Calculated properties

1. Si dangling bond (backed by two Si and one O) with added NH2 near the interface of SiO2 on Si0.75Ge0.25(001) strained to Si, 0.8 Å deep in Si0.75Ge0.25, measured from interface 2: HISS (remark: one site in one model; shallow levels aren't counted; a lower structure may be missing; its depth differs with its charge) stable charge across the gap of Si0.75Ge0.25 0.00 e